First-principles data

With HSE06 ΔSCF on r2SCAN geometries, we obtain for C on O's site next to interstitial H in HfZrO4 in Pc (polar orthorhombic phase, Hf and Zr in alternate (001) planes, charge -3, on the O site with 2 Hf at 2.13 to 2.25 Å and 2 Zr at 2.13 to 2.26 Å, atom: Hf with 1 H at 2.03 Å, 1 C at 2.10 Å and 6 O at 2.11 to 2.50 Å, 2.0 Å from the defect) (remark: such values missed their lab check, which had only other elements; the frozen core may make Hf's shifts 10 to 20% too large) a core-level Hf 4f binding-energy shift (relative to the perfect crystal) of -1.52 eV.